| Compound | System | Theory | Remark | Result |
|---|---|---|---|---|
| monolayer of MoS2 | one impact of a neutral 25 eV Ne atom, incident along the normal, on a line that passes 1.44 Å from S at the top and 1.89 Å from S at the top, slab at 0 K, depths below the host's highest atom, negative above it | r²SCAN molecular dynamics | one trajectory, not a mean | E_kin of the slab at 0.8 fs 0.00 eV; E_kin of the slab at 5 fs 0.00 eV; E_kin of the slab at 9.3 fs 0.01 eV; E_kin of the slab at 13.7 fs 0.19 eV; E_kin of the slab at 16.6 fs 0.74 eV; E_kin of the slab at 18.7 fs 1.44 eV |
| bare Cu(111) | one impact of a neutral 25 eV Cl atom, incident along the normal, aimed at a point 0.1 Å from the highest Cu atom, on a line that passes 0.10 Å from Cu at the top and 1.36 Å from Cu 2.1 Å below the top, slab at 0 K, depths below the host's highest atom, negative above it | r²SCAN molecular dynamics | one trajectory, not a mean | E_kin of the slab at 0.7 fs 0.00 eV; E_kin of the slab at 5.9 fs 0.00 eV; E_kin of the slab at 11 fs 0.00 eV; E_kin of the slab at 16.5 fs 0.91 eV; E_kin of the slab at 18.7 fs 5.61 eV; E_kin of the slab at 32.6 fs 16.38 eV |
| slab of Si0.5Ge0.5(100)-(2×1) with one Cl at each end of every surface dimer | one impact of a neutral 25 eV Kr atom, incident along the surface normal, aim point 0.1 Å from the topmost Si, trajectory 0.64 Å from Cl (1.9 Å above the top) and 0.10 Å from a top Si, T = 0 K, depth measured down from the topmost host atom (negative above) | r²SCAN molecular dynamics | one trajectory, not a mean | E_kin of the slab at 1.3 fs 0.00 eV; E_kin of the slab at 9.8 fs 0.00 eV; E_kin of the slab at 18.5 fs 0.02 eV; E_kin of the slab at 27.5 fs 0.81 eV; E_kin of the slab at 33.7 fs 4.26 eV; E_kin of the slab at 40.4 fs 10.48 eV |
| fluorinated monoclinic HfO2(-111) surface with 18.3 F atoms per nm² | one impact of a neutral 50 eV Ar atom, incidence at 75° to the normal, projectile path 1.62 Å from F raised 0.6 Å above the top and 1.93 Å from F raised 1.8 Å above the top, 0 K slab, depths from the highest atom of the host, negative above it | r²SCAN molecular dynamics | one trajectory, not a mean | E_kin of the slab at 25.9 fs 0.01 eV; E_kin of the slab at 30.1 fs 0.03 eV; E_kin of the slab at 51.8 fs 1.43 eV; E_kin of the slab at 70.3 fs 3.90 eV; E_kin of the slab at 88.8 fs 6.83 eV; E_kin of the slab at 113 fs 5.57 eV |
| clean MgO(100) | one impact of a neutral 15 eV Ar atom, incident along the normal, aimed at a point 0.1 Å from the middle of the widest gap between the top atoms, on a line that passes 1.40 Å from O at the top and 1.45 Å from Mg at the top, slab at 0 K, depths below the host's highest atom, negative above it | r²SCAN molecular dynamics | the total energy wasn't well conserved; one trajectory, not a mean | E_kin of the slab at 1.3 fs 0.00 eV; E_kin of the slab at 8.9 fs 0.00 eV; E_kin of the slab at 16.6 fs 0.00 eV; E_kin of the slab at 24.4 fs 0.06 eV; E_kin of the slab at 33.3 fs 1.30 eV; E_kin of the slab at 35.6 fs 2.19 eV |
| amorphous SiO2 with free OH at a surface density of 1.4 groups/nm² | one impact of a neutral 50 eV Ar atom, polar angle 75° from the surface normal, flight line 1.09 Å from O 0.7 Å down from the top and 0.87 Å from Si 1.7 Å down from the top, slab temperature 0 K, depth = distance below the highest host atom, negative if above | r²SCAN molecular dynamics | the total energy wasn't well conserved; one trajectory, not a mean; a learned potential made the glass | E_kin of the slab at 179.8 fs 8.51 eV; E_kin of the slab at 341.8 fs 9.93 eV |
| Si(100)(2×1)-H, one H per dimer atom, with F substituted for H at 6.8 nm⁻² | one impact of a neutral 25 eV Ar atom, incident along the surface normal, aim point 0.1 Å from the topmost Si, trajectory 0.59 Å from F (1.5 Å above the top) and 0.10 Å from a top Si, T = 0 K, depth measured down from the topmost host atom (negative above) | r²SCAN molecular dynamics | one trajectory, not a mean | E_kin of the slab at 285.9 fs 8.73 eV; E_kin of the slab at 369.9 fs 6.62 eV |